compound	space group	theory	result
monoclinic MnFe3Ga intermetallic	P21/m	DFT (r2SCAN)	⟨V_Bader⟩(Mn) 11.9 Å^3; ⟨V_Bader⟩(Fe) 12.4 Å^3; ⟨V_Bader⟩(Ga) 13.9 Å^3
triclinic NaLi2PdCl6 (sodium lithium palladium chloride)	P1	DFT (r2SCAN)	⟨V_Bader⟩(Na) 9.1 Å^3; ⟨V_Bader⟩(Li) 3.7 Å^3; ⟨V_Bader⟩(Pd) 14.2 Å^3; ⟨V_Bader⟩(Cl) 30.0 Å^3
hexagonal La5AgSi3 (lanthanum silver silicide)	P-62m	DFT (r2SCAN)	⟨V_Bader⟩(La) 24.7 Å^3; ⟨V_Bader⟩(Ag) 25.8 Å^3; ⟨V_Bader⟩(Si) 34.1 Å^3
monoclinic Au2GaBr6 (gold gallium bromide)	C2/c	r²SCAN+rVV10	⟨V_Bader⟩(Au) 25.5 Å^3; ⟨V_Bader⟩(Ga) 13.2 Å^3; ⟨V_Bader⟩(Br) 35.4 Å^3
orthorhombic YSc4Si4 (yttrium scandium silicide)	P212121	DFT (r2SCAN)	⟨V_Bader⟩(Y) 16.3 Å^3; ⟨V_Bader⟩(Sc) 12.0 Å^3; ⟨V_Bader⟩(Si) 28.3 Å^3
Mg2ZrAl	P4/mmm	DFT (r2SCAN)	⟨V_Bader⟩(Mg) 7.9 Å^3; ⟨V_Bader⟩(Zr) 27.2 Å^3; ⟨V_Bader⟩(Al) 34.2 Å^3
monoclinic C12H6O4S2	P21/c	r²SCAN+rVV10	⟨V_Bader⟩(C) 9.8 Å^3; ⟨V_Bader⟩(H) 5.6 Å^3; ⟨V_Bader⟩(O) 13.7 Å^3; ⟨V_Bader⟩(S) 23.8 Å^3
tetragonal BaRhCuSb2 (barium rhodium copper antimonide)	P4/nmm	DFT (r2SCAN)	⟨V_Bader⟩(Ba) 25.4 Å^3; ⟨V_Bader⟩(Rh) 22.0 Å^3; ⟨V_Bader⟩(Cu) 16.9 Å^3; ⟨V_Bader⟩(Sb) 26.6 Å^3
monoclinic MgAg2Zn4 intermetallic	Cm	DFT (r2SCAN)	⟨V_Bader⟩(Mg) 6.2 Å^3; ⟨V_Bader⟩(Ag) 21.7 Å^3; ⟨V_Bader⟩(Zn) 15.6 Å^3
SrPdGa4	Pmma	DFT (r2SCAN)	⟨V_Bader⟩(Sr) 19.6 Å^3; ⟨V_Bader⟩(Pd) 20.5 Å^3; ⟨V_Bader⟩(Ga) 20.2 Å^3
Ca3OsN3	P63/m	DFT (r2SCAN)	⟨V_Bader⟩(Ca) 13.7 Å^3; ⟨V_Bader⟩(Os) 21.8 Å^3; ⟨V_Bader⟩(N) 17.4 Å^3
monoclinic CuInVO5 (copper indium vanadium oxide)	P21/c	r²SCAN+U	⟨V_Bader⟩(Cu) 9.3 Å^3; ⟨V_Bader⟩(In) 11.9 Å^3; ⟨V_Bader⟩(V) 7.5 Å^3; ⟨V_Bader⟩(O) 14.1 Å^3
hexagonal Al3NiPtRhZr3	P-6	DFT (r2SCAN)	⟨V_Bader⟩(Zr) 13.9 Å^3; ⟨V_Bader⟩(Ni) 24.8 Å^3; ⟨V_Bader⟩(Rh) 25.6 Å^3; ⟨V_Bader⟩(Pt) 28.7 Å^3; ⟨V_Bader⟩(Al) 10.5 Å^3
orthorhombic BrPoSc	Pmmn	r²SCAN+rVV10	⟨V_Bader⟩(Sc) 11.8 Å^3; ⟨V_Bader⟩(Po) 44.3 Å^3; ⟨V_Bader⟩(Br) 38.8 Å^3
triclinic Mn(H2PO4)2·4H2O	P-1	r²SCAN+U+rVV10	⟨V_Bader⟩(Mn) 10.0 Å^3; ⟨V_Bader⟩(H) 1.6 Å^3; ⟨V_Bader⟩(P) 2.8 Å^3; ⟨V_Bader⟩(O) 16.9 Å^3
MnAsS	Pmn21	DFT (r2SCAN)	⟨V_Bader⟩(Mn) 11.4 Å^3; ⟨V_Bader⟩(As) 22.5 Å^3; ⟨V_Bader⟩(S) 22.4 Å^3
orthorhombic C8H7ClO	P212121	r²SCAN+rVV10	⟨V_Bader⟩(C) 10.1 Å^3; ⟨V_Bader⟩(H) 6.1 Å^3; ⟨V_Bader⟩(O) 18.1 Å^3; ⟨V_Bader⟩(Cl) 30.4 Å^3
CaAu6Ga	P4/mmm	DFT (r2SCAN)	⟨V_Bader⟩(Ca) 13.8 Å^3; ⟨V_Bader⟩(Au) 22.6 Å^3; ⟨V_Bader⟩(Ga) 12.5 Å^3
cubic YbPtSb (ytterbium platinum antimonide)	F-43m	DFT (r2SCAN)	⟨V_Bader⟩(Yb) 15.6 Å^3; ⟨V_Bader⟩(Pt) 26.3 Å^3; ⟨V_Bader⟩(Sb) 28.9 Å^3
rhombohedral B2Ca3Ni6Si	R-3m	DFT (r2SCAN)	⟨V_Bader⟩(Ca) 12.3 Å^3; ⟨V_Bader⟩(Ni) 14.5 Å^3; ⟨V_Bader⟩(Si) 19.9 Å^3; ⟨V_Bader⟩(B) 8.3 Å^3
Laves phase Fe3GeU2	-	DFT (r2SCAN)	⟨V_Bader⟩(U) 19.5 Å^3; ⟨V_Bader⟩(Fe) 12.8 Å^3; ⟨V_Bader⟩(Ge) 16.5 Å^3
hexagonal Yb2Cu4As3 (ytterbium copper arsenide)	P-62m	DFT (r2SCAN)	⟨V_Bader⟩(Yb) 15.5 Å^3; ⟨V_Bader⟩(Cu) 13.7 Å^3; ⟨V_Bader⟩(As) 21.9 Å^3
tetragonal LaY2In9 intermetallic	P4/mmm	DFT (r2SCAN)	⟨V_Bader⟩(La) 23.4 Å^3; ⟨V_Bader⟩(Y) 17.5 Å^3; ⟨V_Bader⟩(In) 27.4 Å^3
monoclinic Rb4NaPu3O12 (rubidium sodium plutonium oxide)	C2/m	r²SCAN+U	⟨V_Bader⟩(Rb) 23.0 Å^3; ⟨V_Bader⟩(Na) 9.0 Å^3; ⟨V_Bader⟩(Pu) 13.6 Å^3; ⟨V_Bader⟩(O) 15.1 Å^3